{"compound": "gas-phase dissociative electron attachment e⁻ + GeMe3(NHMe) → GeMe3⁻ + NHMe", "method": "CCSD(T)//ωB97X-D3(BJ)", "remark": "not checked against measurements", "thermochemical threshold at 0 K [eV]": 2.32}
{"compound": "the gas-phase dissociative electron attachment e⁻ + Ge(Me-amd)2 → Ge(Me-amd)⁻ (rearranged) + Me-amd", "system": "Me-amd: N,N'-dimethylacetamidinato", "method": "ωB97M-V//ωB97X-D3(BJ)", "remark": "not checked against measurements", "thermochemical threshold at 0 K [eV]": 3.10}
{"compound": "the gas-phase dissociative electron attachment e⁻ + La(NEtMe)2(OH) → La(NEtMe)2 + OH⁻", "method": "r2SCAN-D4//ωB97X-D3(BJ)", "remark": "not checked against measurements", "thermochemical threshold at 0 K [eV]": 3.48}
{"compound": "e + SbCl3(THF) → SbCl2(THF) + Cl⁻ (dissociative attachment, gas phase)", "system": "thf: tetrahydrofuran", "method": "B2GP-PLYP-D3(BJ)//ωB97X-D3(BJ)", "remark": "not checked against measurements", "thermochemical threshold at 0 K [eV]": -0.10}
{"compound": "gas-phase ion-pair formation e⁻ + LaEt3 → LaEt2⁺ + C2H5⁻ + e⁻", "method": "CCSD(T)//ωB97X-D3(BJ)", "remark": "not checked against measurements", "thermochemical threshold at 0 K [eV]": 7.58}
{"compound": "gas-phase dissociative ionization e⁻ + HfH(NMe2) → HfH + NMe2⁺ (rearranged) + 2 e⁻", "method": "r2SCAN-D4//ωB97X-D3(BJ)", "remark": "not checked against measurements; the spin-orbit correction may lower a closed shell slightly too much", "thermochemical threshold at 0 K [eV]": 10.00}
{"compound": "gas-phase dissociative ionization e⁻ + La(vinyl)3 → La(vinyl)2⁺ + C2H3 + 2 e⁻", "method": "ωB97M-V//ωB97X-D3(BJ)", "remark": "not checked against measurements", "thermochemical threshold at 0 K [eV]": 8.17}
{"compound": "gas-phase dissociative ionization e⁻ + SeH(NHtBu) → SeH⁺ + NHtBu + 2 e⁻", "method": "B2GP-PLYP-D3(BJ)//ωB97X-D3(BJ)", "remark": "not checked against measurements", "thermochemical threshold at 0 K [eV]": 11.93}
{"compound": "the gas-phase dissociative ionization e⁻ + TeCl(OSiMe3) → TeCl⁺ + OSiMe3 + 2 e⁻", "method": "B2GP-PLYP-D3(BJ)//ωB97X-D3(BJ)", "remark": "not checked against measurements", "thermochemical threshold at 0 K [eV]": 11.74}
{"compound": "the gas-phase dissociative ionization e⁻ + Sn(Me-amd)2 → Sn(Me-amd)⁺ + Me-amd + 2 e⁻", "system": "Me-amd: N,N'-dimethylacetamidinato", "method": "PBE0-D3(BJ)//ωB97X-D3(BJ)", "remark": "not checked against measurements", "thermochemical threshold at 0 K [eV]": 8.65}
{"compound": "dissociative electron capture by gaseous NbF4(NCO) to give NbF3(NCO) + F⁻", "method": "CCSD(T)//ωB97X-D3(BJ)", "remark": "not checked against measurements", "thermochemical threshold at 0 K [eV]": 1.88}
{"compound": "gas-phase dissociative ionization e⁻ + Cr(CO)5(NCMe) → Cr(CO)4(NCMe) + CO⁺ + 2 e⁻", "system": "NCMe: acetonitrile", "method": "PBE0-D3(BJ)//ωB97X-D3(BJ)", "remark": "not checked against measurements", "thermochemical threshold at 0 K [eV]": 15.65}
{"compound": "reaction Sb(CF3)2(g) + e⁻ → Sb(CF3)⁻(g) + CF3⁺(g) + e⁻", "method": "CCSD(T)//ωB97X-D3(BJ)", "remark": "not checked against measurements", "thermochemical threshold at 0 K [eV]": 9.33}
{"compound": "gas-phase dissociative electron attachment e⁻ + Hf(OMe)4(OMe2) → Hf(OMe)4⁻ + Me2O", "method": "B2GP-PLYP-D3(BJ)//ωB97X-D3(BJ)", "remark": "not checked against measurements", "thermochemical threshold at 0 K [eV]": 1.34}
{"compound": "gas-phase reaction e + Fe(CO)3(NH3) → CO⁺ + Fe(CO)2(NH3) + 2e", "method": "CCSD(T)//ωB97X-D3(BJ)", "remark": "not checked against measurements; some of this molecule's thresholds have a large triples correction; spin-contaminated", "thermochemical threshold at 0 K [eV]": 15.71}
{"compound": "gas-phase ion-pair formation e⁻ + InH(NMe2) → InH⁻ + NMe2⁺ (rearranged) + e⁻", "method": "ωB97M-V//ωB97X-D3(BJ)", "remark": "not checked against measurements", "thermochemical threshold at 0 K [eV]": 6.54}